Relaxed structures from a DFT study of the gas-phase protolysis GaF3 + CH3SH → Ga(CH3S)F2 + HF

They can include metastable forms and fragments. Learned potentials proposed many of the starting structures.

A free molecule (1 C, 2 F, 1 Ga, 3 H and 1 S atoms, singlet), relaxed in ωB97X-D3(BJ):
8
pbc="F F F"
Ga 0.245 -0.039 -1.637
C -0.252 -0.1 1.356
H -0.903 0.775 1.236
H -0.546 -0.643 2.264
H 0.791 0.224 1.455
S -0.458 -1.273 -0.024
F 0.331 -0.54 -3.303
F 0.792 1.596 -1.348

The reactants' complex (1 C, 3 F, 1 Ga, 4 H and 1 S atoms, singlet), relaxed in ωB97X-D3(BJ):
10
pbc="F F F"
Ga 0.295 0.247 -1.616
F 0.661 1.827 -0.918
F -0.71 0.228 -3.053
F 1.591 -0.936 -1.465
C 0.092 -0.35 1.469
H 0.864 -1.114 1.308
H 0.54 0.647 1.389
H -0.394 -0.501 2.44
S -1.118 -0.591 0.145
H -1.82 0.544 0.302
